Computed values

We ran PBEsol on the (010) facet of orthorhombic TiIr2 in No. 65 (5.9 Å slab) and found that its surface energy per unit area is 3.26 J/m^2.
We ran LDA on an ultrathin sheet of hexagonal BiTeCl in No. 186 (3L) (remark: doubtful) and found that its VBM depth below vacuum is 4.71 eV.
When the (001) facet of orthorhombic TlHgCl3 in No. 62 (13.9 Å slab) is calculated with PBEsol, the E_vac − E_CBM is 3.61 eV.
We ran r2SCAN on a neutral hafnium antisite on the zirconium site (site 2 of 2) in trigonal Hf3Zr2TaN6 in No. 156 (48-atom cell, μi = μi(pure element)) and found that its E_f is 0.05 eV.
We ran r2SCAN+D3(BJ) on an ultrathin sheet of monoclinic BiSbSeTe2 in No. 8 (2L) (remark: doubtful) and found that its VBM depth below vacuum is 5.06 eV.
When the (110) facet of chalcopyrite LiAlTe2 (20.2 Å slab) is calculated with LAK, the E_vac − E_CBM is 3.29 eV.
We ran PET-MAD-S 1.6 (machine-learned potential) on ZrNb4VIr2 in P-4m2 and found that its modulus of rigidity (Hill average) is 68.66 GPa, its Young's modulus (Voigt–Reuss–Hill average) is 182.2 GPa, its second-order elastic constant C11 is 298.1 GPa, its second-order elastic constant C12 is 122.3 GPa, its second-order elastic constant C13 is 112.2 GPa and its second-order elastic constant C33 is 287.9 GPa.
When monoclinic Pt2ZnAu in No. 15 is calculated with r2SCAN, the cell volume per atom is 15.4 A^3/atom.